Computed values

crystal & space group & theory & atomic volume [Å3/atom] \\
\hline
Ba8RuTa15O48 & P312 & PBE0 & 15.6 \\
RhVO4 & I4_1md & HSE06 hybrid DFT & 10.0 \\
Sm2YAu3Sb4 & R-3m & r2SCAN meta-GGA & 26.7 \\
Pb3CdBr8 & P6_3mc & HSE06+D3 & 34.3 \\
Sc2Ni9Ir & P-6m2 & r2SCAN meta-GGA & 13.0 \\
NaGaTe2 & P3m1 & r²SCAN+rVV10 & 31.2 \\
Cu56Au12Si9 & R-3 & r2SCAN meta-GGA & 12.6 \\
Al3BC3 & P6_3/mmc & r2SCAN meta-GGA & 11.4 \\
Sn3Ge(HPO3)4 & P1 & r2SCAN meta-GGA & 16.1 \\
IrPd8Au3Sn12 & P2/m & r2SCAN meta-GGA & 20.6 \\
LiScHf5Zr14O39 & P1 & r2SCAN meta-GGA & 11.7 \\
MgAl2SiN4 & Pc & r2SCAN meta-GGA & 10.5 \\
Co3IrGe3Sb6Se3 & R-3 & r²SCAN+rVV10 & 21.2 \\
Ca2Co3O8 & P-1 & r²SCAN+U & 11.1 \\
HfNb2C3 & P-3m1 & r2SCAN meta-GGA & 11.6 \\
CaCo3V4O12 & P1 & r²SCAN+U & 9.9 \\
Nb2N3 & Fddd & r2SCAN meta-GGA & 12.1 \\
VBO4 & C2/c & r2SCAN meta-GGA & 12.6 \\
WTeO6 & R-3 & r²SCAN+U & 12.1 \\
Sr4Ti3GeO12 & R-3m & r2SCAN meta-GGA & 11.7 \\
CsTi3O5 & Cmcm & r2SCAN meta-GGA & 13.7 \\
Ni2PtGa3 & Cmmm & r2SCAN meta-GGA & 15.1 \\
Na15W4O20 & P-1 & r²SCAN+U & 12.2 \\
Bi2MgCd2I3Br9 & P31m & HSEsol & 33.8 \\